Computed values

| formula | symmetry | observed | method | result |
|---|---|---|---|---|
| PdPb3Bi2 | P4/mmm | - | linear response in r2SCAN | λe-ph 1.55 |
| ZnAl3SiN5 | Cm | - | r²SCAN | bulk modulus 208 GPa |
| PaMnC2 | P4/nmm | - | PBEsol | cell volume per atom 11.4 Å^3/atom |
| akimotoite (magnesium metasilicate) | - | MgSiO3 (enstatite, Pbca): band gap = 8.8 eV (300 K, normal-incidence specular reflectance) | DD-r2SCANH | theoretical VBM–CBM gap 10.26 eV |